Crystal	Functional	Remark	Result
tetragonal BaZrN2 (001) with a face-centered cubic Pd (100) overlayer	r2SCAN+rVV10 with HSE06 band edges	this method failed a lab check: a barrier's change between two metals on one substrate	electron barrier 0.844 eV; hole barrier 1.14 eV
cubic InP (110) with a hexagonal Tm (0001) overlayer	r2SCAN+rVV10 with HSE06 band edges	this method failed a lab check: a barrier's change between two metals on one substrate; 4f levels left out	electron barrier 0.188 eV; hole barrier 1.19 eV
interface between Pd (111) and LaScO3 (001)	r2SCAN+rVV10 with HSE06 band edges	-	electron barrier 3.01 eV
interface between Al0.9Y0.1O1.5 and GaN	r2SCAN with hybrid band edges	a learned potential made the glass; this method failed a lab check: barrier for electrons	electron barrier 2.45 eV
monolayer MoSi2N4 on Cd(0001)	r2SCAN+rVV10 with HSE06 band edges	this method failed a lab check: a barrier's change between two contacts, against spectra	electron barrier 0.0649 eV; hole barrier 2.31 eV
cubic ZnS (110) with a face-centered cubic Rh (110) overlayer	r2SCAN+rVV10 with HSE06 band edges	this method failed a lab check: a barrier's change between two metals on one substrate	electron barrier 1.54 eV; hole barrier 1.87 eV
trigonal Ag2BaS2 (0001) with a cubic ZrN (100) overlayer	r2SCAN+rVV10 with HSE06 band edges	this method failed a lab check: a barrier's change between two metals on one substrate	electron barrier -0.310 eV; hole barrier 2.30 eV
TiO2 (112) (I41/amd) with a fcc Cu (100) overlayer	r2SCAN+rVV10 with HSE06 band edges	this method failed a lab check: a barrier's change between two metals on one substrate	electron barrier 0.219 eV; hole barrier 3.37 eV